Simulation summary

crystal & space group & system & method & remark & conduction-band effective mass [m_0] \\
\hline
ZnInGaSe₃Te & P1 & +2.4% axial strain in the [100] direction & HSE & - & 0.16 \\
SiSe₂ & P3̄m1 & - & rVV10 & doubtful: the gap is so narrow that the bands may be inverted & 0.30 \\